## the reaction MoO3* → MoO2* + O* on Mo(321)
harmonic transition-state theory on rev-vdW-DF2 results
remark: this method missed its lab check on barriers
200 °C forward rate constant, log10(k/s⁻¹): 11.2
300 °C forward rate constant, log10(k/s⁻¹): 11.5
400 °C forward rate constant, log10(k/s⁻¹): 11.6
log10(k_rev/s⁻¹) at 300 °C, per site at unit coverages: 3.5
common logarithm of the reaction probability per molecule striking the surface from the gas at 300 °C: 0.0

## reaction Ru(cymene)(chd)* → Ru(cyclo[CH2CHCHCHCHCH])(cymene)* + H* on Ru(0001) precovered with 5.0 H per nm², 1.59 nm² cell, chd: 1,3-cyclohexadiene, cymene: p-cymene
harmonic transition-state theory on optB88-vdW//rev-vdW-DF2 results
remark: the same calculation in rev-vdW-DF2 missed its lab check on clean surfaces' barriers; the search may have missed a lower arrangement of the layer; may be too fast, as any rise to the separated fragments isn't counted
200 °C forward rate constant, log10(k/s⁻¹): 6.2
300 °C forward rate constant, log10(k/s⁻¹): 7.5
400 °C forward rate constant, log10(k/s⁻¹): 8.4

## the reaction CH3C(O)CC(CH3)O* → CH3C(O)CC(CH2)O* + H* on Ir(211)
harmonic transition-state theory on rev-vdW-DF2 results
remark: this method missed its lab check on barriers; the barrier may be too low, as DFT didn't follow the whole path
200 °C forward rate constant, log10(k/s⁻¹): 4.5
300 °C forward rate constant, log10(k/s⁻¹): 5.8
400 °C forward rate constant, log10(k/s⁻¹): 6.7
log10(k_rev/s⁻¹) at 300 °C, per site at unit coverages: 4.0

## the reaction CH3NCH(O)O* → CH3N* + HCOO* on Cu(111)
harmonic transition-state theory on rev-vdW-DF2 results
remark: this method missed its lab check on barriers
200 °C forward rate constant, log10(k/s⁻¹): 9.3
300 °C forward rate constant, log10(k/s⁻¹): 10.0
400 °C forward rate constant, log10(k/s⁻¹): 10.5
log10(k_rev/s⁻¹) at 300 °C, per site at unit coverages: -1.1

## the reaction RhCl3* + Zn* → RhCl2* + ZnCl* on Rh(111)
harmonic transition-state theory on optB88-vdW//rev-vdW-DF2 results
remark: the same calculation in rev-vdW-DF2 missed its lab check on barriers
log10 of the forward rate constant in s⁻¹ at 200 °C, per site at unit coverages: 11.8
log10 of the forward rate constant in s⁻¹ at 300 °C, per site at unit coverages: 11.9
log10 of the forward rate constant in s⁻¹ at 400 °C, per site at unit coverages: 12.0
log10(k_rev/s⁻¹) at 300 °C, per site at unit coverages: 10.9

## Al(CH3)2Cl(a) → Al(CH3)2(a) + Cl(a) on NiAl(110)-Al/Ni
harmonic transition-state theory on rev-vdW-DF2 results
remark: this method missed its lab check on barriers; the saddle has no imaginary mode on a rigid slab
200 °C forward rate constant, log10(k/s⁻¹): 10.9
300 °C forward rate constant, log10(k/s⁻¹): 11.3
400 °C forward rate constant, log10(k/s⁻¹): 11.5
log10(k_rev/s⁻¹) at 300 °C, per site at unit coverages: 11.9
common logarithm of the reaction probability per molecule striking the surface from the gas at 300 °C: 0.0

## the reaction Ti(N(CH3)2)* → Ti(CH3NCH2)* + H* on Si-terminated C49-TiSi2(021) (axes a < c < b)
harmonic transition-state theory on r2SCAN+rVV10//rev-vdW-DF2 results
remark: the same calculation in rev-vdW-DF2 missed its lab check on barriers; the barrier may be too low, as DFT didn't follow the whole path
200 °C forward rate constant, log10(k/s⁻¹): 2.6
300 °C forward rate constant, log10(k/s⁻¹): 4.3
400 °C forward rate constant, log10(k/s⁻¹): 5.5
log10(k_rev/s⁻¹) at 300 °C, per site at unit coverages: 5.3

## the reaction CH2C(CH2)NH* → CH2C(CH2)N* + H* on Si-terminated CoSi2(111)
harmonic transition-state theory on rev-vdW-DF2 results
remark: this method missed its lab check on barriers
200 °C forward rate constant, log10(k/s⁻¹): 4.4
300 °C forward rate constant, log10(k/s⁻¹): 5.9
400 °C forward rate constant, log10(k/s⁻¹): 6.9
log10(k_rev/s⁻¹) at 300 °C, per site at unit coverages: 5.8

## SiClF2(a) → SiF2(a) + Cl(a) on the Si-terminated (112) face of the tetragonal polymorph of MoSi2
harmonic transition-state theory on r2SCAN+rVV10//rev-vdW-DF2 results
remark: the same calculation in rev-vdW-DF2 missed its lab check on barriers; the saddle has no imaginary mode on a rigid slab
200 °C forward rate constant, log10(k/s⁻¹): 9.4
300 °C forward rate constant, log10(k/s⁻¹): 9.9
400 °C forward rate constant, log10(k/s⁻¹): 10.2
log10(k_rev/s⁻¹) at 300 °C, per site at unit coverages: 8.1

## reaction Ti(CH3CH(CH3)O)* + H* → Ti* + CH3CH(CH3)OH* on N/Ti-terminated TiN(100)
harmonic transition-state theory on RPBE//rev-vdW-DF2 results
remark: the saddle is only one stage's, and another may be higher; DFT didn't follow the whole path
log10 of the forward rate constant in s⁻¹ at 200 °C, per site at unit coverages: -3.8
log10 of the forward rate constant in s⁻¹ at 300 °C, per site at unit coverages: -0.9
log10 of the forward rate constant in s⁻¹ at 400 °C, per site at unit coverages: 1.1
log10(k_rev/s⁻¹) at 300 °C, per site at unit coverages: 12.7